First-principles data

formula & symmetry & system & theory & remark & result \\
\hline
Pt2Mo-type MoNi2(001) & No. 71 & 11.4 Å thick film & GGA-PBEsol & - & work function 5.23 eV \\
monoclinic MgBe3O4 & No. 8 & - & HSE06@PBE & - & computed widest gap near the Fermi level 7.291 eV; computed gap between filled and empty levels 7.291 eV \\
CdI2-type MgI2 & No. 164 & - & PBE+D3(BJ) & - & electron effective mass 0.46 m_e \\
tetragonal ZnCdTe2 & No. 115 & Bi_Cd defect, 12.5% Bi-doped & LDA & doubtful & net spin moment of the cell 0.249 μB; largest spin moment on one atom 0.107 μB \\
AlB2-type MoB2 & - & C_B defect, 1 of 16 replaced & r²SCAN & - & substitution energy 1.94 eV \\
Cd2Zn3S3Se2 & R3m & (11-20) surface, 4.0 Å film & revTPSS & - & electron affinity 3.34 eV \\
tetragonal ZrTi2N3(110) & No. 139 & 4.4 Å thick film & r²SCAN & - & work function 2.39 eV \\
PtPdSi2 & Pmc21 & (010) surface, 6.1 Å film & GGA-PBEsol & - & work function 4.96 eV \\
SnSi5 & P3m1 & - & GGA-PBE & - & lattice constant a 4.003 Å; lattice constant c 9.835 Å \\
rhombohedral In3GaO6 & No. 146 & Sn_In defect (site 3 of 3), 1 of 12 replaced & GGA-PBE & - & substitution energy 0.39 eV \\
orthorhombic Pt2GeSi(100) & No. 31 & 7.2 Å thick film & LDA & - & surface energy 1.64 J/m2 \\
orthorhombic CdMgZn2O4 & No. 38 & - & GGA-PBE & doubtful: it includes the strain energy of another functional's geometry & formation energy -1.56 eV/atom \\